First-principles data

## TlTaF₆ (space group R-3, #148)
PBEsol results
remark: without LO-TO splitting
highest-frequency Γ mode without LO–TO splitting: 677 cm⁻¹

## NdRh₆Ge₄ (space group P-6m2, #187), at p = 16 GPa
r2SCAN results
ΔV/V: -6.746 %

## Cd₇S₅SeTe (space group R3m, #160)
MACE-MPA-0 (machine-learned potential) results
bulk modulus B0: 62 GPa

## Ti₄IrAl₅ (space group P4/mmm, #123)
MS1 results
average DOS within approximately ±0.2 eV of the Fermi level: 0.720 states/eV per atom

## CrPt2Cd (space group P4/mmm), on the lattice of CrPt2Ag
PBEsol+DMFT results
theoretical Eg: 0.00 eV

## Mg3PN3 (space group P63/mmc), at 3 GPa
PET-OMAD-S+D3(BJ) (machine-learned potential) results
volume per atom: 12.4 A^3/atom

## Hf3FeCo2 (space group P-3m1)
MACE-MPA-0 (machine-learned potential) results
single-crystal elastic constant C44: 63.29 GPa
VRH Poisson's ratio: 0.307
polycrystalline longitudinal elastic wave velocity vl: 4.235 km s⁻¹
transverse wave speed cT in a polycrystalline solid: 2.236 km s⁻¹
Debye temperature (elastic): 298.1 K

## Pu₂InGe (space group P4/mmm, #123)
PET-OMat-S (machine-learned potential) results
remark: not the ground state
Voigt–Reuss–Hill shear modulus: 20.50 GPa
polycrystalline Young's modulus (Hill): 54.39 GPa
single-crystal elastic constant C11: 80.88 GPa
single-crystal elastic constant C12: 19.85 GPa
single-crystal elastic constant C13: 47.91 GPa
single-crystal elastic constant C33: 94.93 GPa